First-principles data

Q: What does r2SCAN meta-GGA give for germanium in #96?
A: The calculated smallest direct gap is 0.560 eV.